Simulation summary

r2SCAN+U gives Cu3NiO6H6Cl2 (R-3m, #166) an average electron effective mass of 21.00 m_0.